Within r2SCAN meta-GGA, Au3 Ca3 Sn2 (space group Cmcm) is found to have a plasma frequency of 3.39 eV, a rms Fermi velocity of 4.52 ×10⁵ m/s, a resistivity times mean free path of 20.7 ×10⁻¹⁶ Ω m², a lowest plasma frequency of 2.47 eV, a highest plasma frequency of 4.33 eV and a resistivity times mean free path along best axis of 13.1 ×10⁻¹⁶ Ω m².

Ca2Al3 (space group Fdd2) was studied in r2SCAN meta-GGA, where its plasma frequency equals 2.82 eV, its rms Fermi velocity equals 4.02 ×10⁵ m/s, its resistivity times mean free path equals 27.4 ×10⁻¹⁶ Ω m², its lowest plasma frequency equals 2.13 eV, its highest plasma frequency equals 3.50 eV and its resistivity times mean free path along best axis equals 20.0 ×10⁻¹⁶ Ω m².

Within r2SCAN meta-GGA, Au1 Pt8 Sr3 (space group R3m) is found to have a plasma frequency of 4.06 eV, a rms Fermi velocity of 4.26 ×10⁵ m/s, a resistivity times mean free path of 14.8 ×10⁻¹⁶ Ω m², a lowest plasma frequency of 3.95 eV, a highest plasma frequency of 4.11 eV and a resistivity times mean free path along best axis of 14.4 ×10⁻¹⁶ Ω m².

In3 Pd1 Sr3 (space group C2/m) was studied in r2SCAN meta-GGA, where its plasma frequency equals 3.15 eV, its rms Fermi velocity equals 4.74 ×10⁵ m/s, its resistivity times mean free path equals 25.9 ×10⁻¹⁶ Ω m², its lowest plasma frequency equals 1.73 eV, its highest plasma frequency equals 4.74 eV and its resistivity times mean free path along best axis equals 12.7 ×10⁻¹⁶ Ω m².

Sc3IrC4 (space group C2/m) was studied in r2SCAN meta-GGA, where its plasma frequency equals 2.09 eV, its rms Fermi velocity equals 3.31 ×10⁵ m/s, its resistivity times mean free path equals 42.7 ×10⁻¹⁶ Ω m², its lowest plasma frequency equals 1.28 eV, its highest plasma frequency equals 2.80 eV and its resistivity times mean free path along best axis equals 26.6 ×10⁻¹⁶ Ω m².

Within r2SCAN meta-GGA, kappa-Co3AlC (space group Pm-3m) is found to have a plasma frequency of 3.84 eV, a rms Fermi velocity of 4.08 ×10⁵ m/s, a resistivity times mean free path of 14.2 ×10⁻¹⁶ Ω m² and a spin polarisation of current of 30 %.

Within r2SCAN meta-GGA, SrCuIn2 (space group Cmcm) is found to have a plasma frequency of 4.47 eV, a rms Fermi velocity of 7.02 ×10⁵ m/s, a resistivity times mean free path of 18.3 ×10⁻¹⁶ Ω m², a lowest plasma frequency of 4.12 eV, a highest plasma frequency of 4.75 eV and a resistivity times mean free path along best axis of 16.6 ×10⁻¹⁶ Ω m².

Within r2SCAN meta-GGA, Na1 Sr2 (space group I4/mmm) is found to have a plasma frequency of 3.72 eV, a rms Fermi velocity of 6.05 ×10⁵ m/s, a resistivity times mean free path of 22.5 ×10⁻¹⁶ Ω m², a lowest plasma frequency of 3.67 eV, a highest plasma frequency of 3.81 eV and a resistivity times mean free path along best axis of 21.9 ×10⁻¹⁶ Ω m².